First-principles data

HSE06+D3 predicts that a 2D sheet of rhombohedral LaFAt₂ (#160) (4 layers) (remark: doubtful: the result may have an error that comes from the set-up or the analysis) has an electron affinity of 3.2 eV. r2SCAN+rVV10 gives a sheet of Zr2Sn2S7Se (Pm) (1 layer) an electron affinity of 6.2 eV. HISS predicts that the (100) surface of Y2Sc2AlN5 (C2/m) (14.1 Å film) has an electron affinity of 2.6 eV. WC gives the (110) surface of RbAlO2 (I-42d) (11.9 Å film) an electron affinity of 1.3 eV. HISS gives the (010) surface plane of monoclinic Ge₃Se₂Te (#11) (6.1 Å film) an electron affinity of 4.3 eV. DFT (r2SCAN) gives a 2D sheet of rhombohedral CaS₂O₆ (#146) (1 layer) an electron affinity of 1.9 eV. N12-SX gives a 2D sheet of monoclinic ordered Sb₂S₀.₅Te₂.₅ (#12) (2 layers) an electron affinity of 4.0 eV. hybrid DFT (HSE06) gives the (100) surface plane of tetragonal SrAuP (#109) (4.3 Å film) (remark: doubtful: this k-mesh is coarse for a metal) an electron affinity of 1.6 eV. DFT (PBEsol) predicts that the (010) surface of LaYSc2O6 (Pmn21) (11.5 Å film) has an electron affinity of 2.0 eV. DFT (r2SCAN) gives the (100) surface of InGa2As2Sb (I-4m2) (4.2 Å film) an electron affinity of 4.0 eV. DFT (PBEsol) predicts that the (110) surface plane of orthorhombic Ag₂BiSbSe₄ (#74) (8.6 Å film) has an electron affinity of 4.4 eV. DFT (PBEsol) predicts that a 2D sheet of GaSF (remark: doubtful) has an electron affinity of 3.6 eV. optB88-vdW predicts that a 2D sheet of monoclinic LiH₂N (#15) (2 layers) has an electron affinity of 1.7 eV. r2SCAN+D3(BJ) gives a 2D sheet of monoclinic ordered Mg₀.₅Cd₀.₅I₂ (#10) (1 layer) an electron affinity of 3.9 eV. DFT (PBEsol) gives the (100) surface plane of monoclinic LuHOSe (#11) (15.2 Å film) an electron affinity of 3.0 eV. hybrid DFT (HSE06) gives a lithium-for-copper substitution in a sheet of CuGeO₃ (copper metagermanate) (1 in 6) (remark: doubtful) an electron affinity of 7.3 eV. DFT (r2SCAN) predicts that the (110) surface plane of monoclinic Rb₂TiBr₄I₂ (#12) (12.4 Å film) has an electron affinity of 4.6 eV. DFT (r2SCAN) predicts that the (100) surface plane of tetragonal Ag₃AsS₄ (silver tetrathioarsenate) (#121) (8.4 Å film) has an electron affinity of 5.0 eV. DFT (LDA) gives the (100) surface plane of orthorhombic Pb₃S₂Se (#71) (4.2 Å film) an electron affinity of 3.5 eV. r2SCAN+D3(BJ) gives a 2D sheet of monoclinic CaOBr (#12) (1 layer) an electron affinity of 4.4 eV. hybrid DFT (HSE06) predicts that a 2D sheet of CdSn₂O₂Br₂ has an electron affinity of 3.1 eV. As measured, SnS (Pnma) has an electron affinity of 3.65 eV (single crystal, 300 K, XPS and IPES). DFT (LDA) predicts that a sheet of SnS (Cmc21) (5 layers) has an electron affinity of 3.8 eV. TPSS gives the (010) surface plane of monoclinic KCl₂ (#12) (8.6 Å film) an electron affinity of 3.6 eV. EV93 predicts that the (110) surface of Fr2NiCl6 (Fm-3m) (7.3 Å film) has an electron affinity of 5.2 eV.